Calculated properties

| crystal | symmetry | system | functional | remark | Arrhenius activation energy of the basal-plane mass-transport diffusion coefficient of Al (not the tracer coefficient) at 300 °C [eV] | log10[D_Al (cm² s⁻¹)] for net mass transport, not tracer diffusion, at 100 °C, ⊥ c | log10[D_Al (cm² s⁻¹)] for net mass transport, not tracer diffusion, at 300 °C, ⊥ c | log10[D_Al (cm² s⁻¹)] for net mass transport, not tracer diffusion, at 400 °C, ⊥ c | pre-exponential factor of the net-transport (non-tracer) diffusion coefficient of Al in the basal plane [cm²/s] | basal-plane activation volume ΔV* of the net-transport diffusion coefficient of Al (not the tracer coefficient) [atomic volumes] |
|---|---|---|---|---|---|---|---|---|---|---|
| Al₃Hf | I4/mmm, #139 | TiAl3-type (D0_22), 0.2 at.% Hf-rich | r2SCAN + transition-state theory with r2SCAN vibrations | this method missed its lab check on diffusion in compounds; a lower path may exist | 2.39 | -33.8 | -22.5 | -19.4 | 0.03 | 0.33 |